1. FeSbSc (#186): TM density of states within about 0.2 eV of the Fermi level 0.695 states/eV per atom, spin polarisation near the Fermi level -64.19 %, largest spin moment on one atom 1.993 μB
2. Al₃Ru₃Ti₂ (#166): r²SCAN volume 14.7 Å³ per atom
3. TaVMoGa4 (I-4m2): PET-OMAD-S (machine-learned potential) shear modulus (Hill average) 85.25 GPa, Young's modulus (Hill average) 216.7 GPa, elastic constant C11 262.2 GPa, elastic constant C12 141.5 GPa, elastic constant C13 86.21 GPa, elastic constant C33 270.9 GPa
4. Co₄Hf₃V (#123): HSE density of states within about 0.2 eV of the Fermi level 0.294 states/eV per atom, spin polarisation near the Fermi level 49.28 %, largest spin moment on one atom 1.668 μB
5. IrNdP (#109): GGA-PBEsol net magnetic moment 1.06 μB per atom
6. Mn6ZnGe (P-6m2): MACE-MPA-0 (machine-learned potential) lowest optical phonon at the zone centre (negative if imaginary) 77.09 cm⁻¹
7. cubic rubidium nickel fluoride: GGA-PBEsol formation energy -2.14 eV per atom
8. AgIn₈ (#139): PET-OMAD-S (machine-learned potential) (remark: without LO-TO splitting) highest zone-center phonon frequency 113 cm⁻¹
9. La2PtNi3 (R-3m): GGA-PBEsol lowest optical phonon at the zone centre (negative if imaginary) 78.93 cm⁻¹
10. Ca₄Co₃Ir₃Pb₂ (#166): PBEsol+SOC net magnetic moment 0.31 μB per atom
11. AgAuNiSn (#156): HSE calculated band gap 0.00 eV
12. ordered In₀.₆₂₅Ga₀.₃₇₅Te (#156): r²SCAN+D3(BJ) density 5.524 g/cm³, mean distance to the nearest neighbour 2.715 Å, lattice constant a 4.217 Å, lattice constant c 35.22 Å, mean distance from the Te site to its 3 nearest neighbours 2.782 Å